Simulation summary

Nb₅N₆ (P6₃/mcm); DFT-r2SCAN; theoretical density 7.45 g cm⁻³; energy relative to the most stable decomposition products -33 meV atom⁻¹; atomization energy per atom 6.82 eV/atom; DOS at EF 0.41 per eV per atom
BaNiAlSi₂ (R3̄m); DFT-r2SCAN; theoretical density 4.61 g cm⁻³; energy relative to the most stable decomposition products 22 meV atom⁻¹; atomization energy per atom 4.45 eV/atom; DOS at EF 0.41 per eV per atom